First-principles data

Cd2NaO6Pu (R3)
functional: r2SCAN+U
ΔE_hull: 86 meV per atom
calculated density: 7.09 g cm⁻³

NiSbAs (Pmn21)
functional: r2SCAN meta-GGA
absolute value of the nuclear quadrupole coupling constant of antimony: 106 MHz
highest ν_NQR(Sb): 29.7 MHz
Vzz(As): 7.99 ×10²¹ V/m²
asymmetry parameter η of the As EFG tensor: 0.04
absolute value of the nuclear quadrupole coupling constant of arsenic: 60.1 MHz
highest ν_NQR(As): 30.0 MHz

F2Li5O4P (Amm2)
functional: r2SCAN meta-GGA
b-axis hole mass mh,b: 1.3 m0
mh* along c: 8.8 m0
hole effective mass along a: 19 m0

Ca3CoGa3 (C2/m)
functional: r2SCAN meta-GGA
mean net atomic charge of Ca from Bader analysis: 1.33 e
mean net atomic charge of Co from Bader analysis: -0.62 e
mean net atomic charge of Ga from Bader analysis: -1.13 e

Bi4O9Zn (P2/c)
functional: r2SCAN shifted to the HSE06 gap
theoretical E_onset − Eg: 0.01 eV
photon energy at which the direct absorption coefficient reaches 10 μm⁻¹: 2.64 eV
589 nm absorption coefficient due to k-conserving transitions: 0.00 per μm
limiting efficiency of a 0.5-micrometre-thick solar cell based on the direct absorption spectrum: 14.2 %

Cu3Ge4SnSr2 (P-4m2)
functional: r2SCAN meta-GGA
plasma frequency ωp: 4.07 eV
rms Fermi velocity ⟨v_F²⟩^(1/2): 6.51 ×10⁵ m/s
ρ0 × λ: 22.4 ×10⁻¹⁶ Ω m²
plasma frequency along the direction where it is lowest: 1.77 eV
largest principal plasma frequency: 4.83 eV
ρλ along the most favorable axis: 16.5 ×10⁻¹⁶ Ω m²

Ba2SrPt7B2 (R-3m)
functional: r2SCAN meta-GGA
Vzz(Ba): -2.18 ×10²¹ V/m²
asymmetry parameter η of the Ba EFG tensor: 0.00
absolute value of the nuclear quadrupole coupling constant of barium: 12.4 MHz
highest ν_NQR(Ba): 6.22 MHz
Vzz(Sr): 11.3 ×10²¹ V/m²
asymmetry parameter η of the Sr EFG tensor: 0.00

Cs3Zr7BCl20 (R-3c)
functional: r2SCAN+rVV10 shifted to the HSE06 gap
long-wavelength index of refraction: 2.23
ion-clamped dielectric constant: 4.96
refractive index n (λ = 589 nm): 2.38
zero-frequency electronic birefringence Δn(0): 0.017
birefringence value (Δn) at λ = 589 nm: 0.025
photon energy at which the direct absorption coefficient reaches 1 μm⁻¹: 1.94 eV

Cd8Te7Se (F-43m)
functional: r2SCAN+rVV10
bulk elastic modulus: 44 GPa

C7H9AgF4O4S2 (P-1)
functional: r2SCAN+rVV10
mean atoms-in-molecules (AIM) basin volume for Ag: 19.9 Å3
mean atoms-in-molecules (AIM) basin volume for H: 5.5 Å3
mean atoms-in-molecules (AIM) basin volume for C: 6.9 Å3
mean atoms-in-molecules (AIM) basin volume for O: 16.0 Å3
mean atoms-in-molecules (AIM) basin volume for S: 21.5 Å3
mean atoms-in-molecules (AIM) basin volume for F: 14.6 Å3

ScTaPd14 (P4/mmm)
functional: r2SCAN meta-GGA
closest Ta–Pd contact distance: 2.74 Å
minimum Pd–Pd interatomic distance: 2.75 Å
closest Sc–Pd contact distance: 2.77 Å

Mg6PtCu5 (Cmmm)
functional: r2SCAN meta-GGA
density of states at the Fermi energy including spin-orbit interaction: 0.30 per eV per atom
atomization energy per atom with SOC: 3.11 eV per atom